hexagonal Ba₄Zn₃F₁₄ in P-62m, electrons; r2SCAN+SOC; thermoelectric power at 600 K and a carrier density of 1e+18 cm⁻³: -516 μV/K; thermoelectric power at 600 K and a carrier density of 1e+19 cm⁻³: -320 μV/K; thermoelectric power at 600 K and a carrier density of 1e+20 cm⁻³: -141 μV/K
orthorhombic Sr₂ZrO₄ in Pbam, holes; HSE06+SOC; thermoelectric power at 600 K and a carrier density of 1e+18 cm⁻³: 760 μV/K; thermoelectric power at 600 K and a carrier density of 1e+19 cm⁻³: 562 μV/K; thermoelectric power at 600 K and a carrier density of 1e+20 cm⁻³: 365 μV/K; thermoelectric power at 600 K and a carrier density of 1e+21 cm⁻³: 178 μV/K
cubic Tl₃TaSe₄ in I-43m, holes; r2SCAN+SOC; thermoelectric power at 600 K and a carrier density of 1e+18 cm⁻³: 738 μV/K; thermoelectric power at 600 K and a carrier density of 1e+19 cm⁻³: 539 μV/K; thermoelectric power at 600 K and a carrier density of 1e+20 cm⁻³: 342 μV/K; thermoelectric power at 600 K and a carrier density of 1e+21 cm⁻³: 152 μV/K
monoclinic RbAuBr₃ in C2/m, holes; HSE06+SOC; thermoelectric power at 600 K and a carrier density of 1e+18 cm⁻³: 581 μV/K; thermoelectric power at 600 K and a carrier density of 1e+19 cm⁻³: 388 μV/K; thermoelectric power at 600 K and a carrier density of 1e+20 cm⁻³: 207 μV/K; thermoelectric power at 600 K and a carrier density of 1e+21 cm⁻³: 65 μV/K
tetragonal YBi₂O₄F in P4/mmm, holes; HSE06+SOC; thermoelectric power at 600 K and a carrier density of 1e+18 cm⁻³: 738 μV/K; thermoelectric power at 600 K and a carrier density of 1e+19 cm⁻³: 540 μV/K; thermoelectric power at 600 K and a carrier density of 1e+20 cm⁻³: 342 μV/K; thermoelectric power at 600 K and a carrier density of 1e+21 cm⁻³: 149 μV/K
wolframite-type GaNbO₄, holes; r2SCAN+SOC; thermoelectric power at 600 K and a carrier density of 1e+18 cm⁻³: 840 μV/K; thermoelectric power at 600 K and a carrier density of 1e+19 cm⁻³: 642 μV/K; thermoelectric power at 600 K and a carrier density of 1e+20 cm⁻³: 444 μV/K; thermoelectric power at 600 K and a carrier density of 1e+21 cm⁻³: 249 μV/K
trigonal La₆Al₂SiS₁₄ in P3, electrons; r2SCAN+SOC; thermoelectric power at 600 K and a carrier density of 1e+18 cm⁻³: -618 μV/K; thermoelectric power at 600 K and a carrier density of 1e+19 cm⁻³: -420 μV/K; thermoelectric power at 600 K and a carrier density of 1e+20 cm⁻³: -225 μV/K; thermoelectric power at 600 K and a carrier density of 1e+21 cm⁻³: -44 μV/K
Cs2UO4 in I4/mmm, electrons; HSE06+SOC; thermoelectric power at 600 K and a carrier density of 1e+18 cm⁻³: -680 μV/K; thermoelectric power at 600 K and a carrier density of 1e+19 cm⁻³: -481 μV/K; thermoelectric power at 600 K and a carrier density of 1e+20 cm⁻³: -284 μV/K; thermoelectric power at 600 K and a carrier density of 1e+21 cm⁻³: -110 μV/K